| compound | space group | system | theory | remark | result |
|---|---|---|---|---|---|
| triclinic Cs8CaMg3(SeO4)8·24H2O | P-1, no. 2 | - | DFT-HSE06 | - | computed E_g (with SOC) 6.16 eV |
| hexagonal Cs2NaFeF6 | R-3m | - | r²SCAN+U (on a learned potential's structures, which DFT didn't relax again where its forces were small, with any size correction from that potential's own relaxations) | - | V_F hopping barrier E_mig for the easiest percolating pathway 1.123 eV |
| tetragonal GaAlSb2 | P-4m2, no. 115 | - | r²SCAN+rVV10 | - | area-weighted mean surface energy from the Wulff construction 0.749 J/m2; surface area fraction of the dominant form on the equilibrium crystal shape 52 %; flatness of the crystal's equilibrium form 1; elongation of the crystal's equilibrium form 1.01; Wulff shape sphericity Ψ 0.95; energy of formation of a 5 nm nanocrystal -0.047 eV per atom |
| CaAl2O(BO3)2 | R-3c | - | DFT-r2SCAN | - | net spin moment 0.00 μB per atom |
| rhombohedral Bi2SiTe4 | R-3m, no. 166 | - | rev-vdW-DF2 | - | average volume per atom 31.8 Å³ per atom |
| monoclinic Hf5TaC4 | C2/m, no. 12 | dilute solid solution of chlorine | DFT-r2SCAN | - | E_sol(Cl_C) -0.65 eV; solution energy of Cl on the C site at saturation 2.34 eV; volume change per Cl atom substituting for C 11.1 Å3 |
| tetragonal SrCd11Zn4S16 | I-42m, no. 121 | - | r²SCANh | - | computed energy gap 2.40 eV |
| cubic TiCo7 | Fm-3m, no. 225 | (111) surface | DFT-r2SCAN | - | non-dissociative CH4 adsorption energy with the r2SCAN functional -0.20 eV |
| orthorhombic Sr3Cd2Sn3 | Cmcm, no. 63 | (010) surface | RPBE | - | ΔE_H (RPBE) 0.12 eV |
| tetragonal Cd4BeSe5 | I-4, no. 82 | - | an optimally tuned hybrid with spin-orbit coupling | - | computed energy gap 2.33 eV |
| luzonite-type In3GaAs4 | P-43m, no. 215 | (100) surface | r²SCAN+rVV10 | - | surface energy per unit area 0.91 J/m2 |
| tetragonal Ag2CdSnTe4 | I-42m, no. 121 | - | DFT-HSE06 | - | net spin moment 0.00 μB per atom |
| rhombohedral CdGaAl3Sb4Se | R3m, no. 160 | (11-23) surface | r²SCAN+rVV10 | may be polar | surface energy per unit area 0.81 J/m2 |
| orthorhombic LiBaGe2 | Pnma, no. 62 | - | r²SCAN+rVV10 | - | net spin moment 0.00 μB per atom |
| δ-AuSn | - | - | r²SCAN+rVV10 | - | net spin moment 0.00 μB per atom |
| tetragonal Mg2SeS | I-42d, no. 122 | - | DFT-r2SCAN | - | average volume per atom 24.4 Å³ per atom |